DFT results

Mn₃Ir, (0001)-oriented film, film thickness ~8 Å | GGA-PBE | work function Φ 5.01 eV
B20 RhGe (space group P213), (001) surface, 7.3 Å film | r²SCAN | work function Φ 4.60 eV
(11-20)-oriented TaNbC₂ surface (space group No. 187), thickness t = 5.6 Å | r²SCAN | work function Φ 3.80 eV
InGaSeTe, lead replacing gallium in a sheet, site fraction 1/9 | GGA-PBEsol (remark: doubtful) | work function Φ 4.80 eV